When the Fe_Ti defect in strontium titanium tin oxide Sr3Ti2SnO9 in P-3m1 (1 of 4 replaced) is calculated with r2SCAN+rVV10, the calculated maximum gap around the Fermi energy is 0.623 eV and the calculated energy separation between the highest filled and lowest empty states is 0.000 eV.